Within PBEsol, Nb2W2O11 [R-3m, no. 166] is found to have a me* of 0.64 mₑ. CuPt-ordered InAs0.5Sb0.5 [R3m, no. 160] was studied in r2SCAN, where its B0 equals 49 GPa.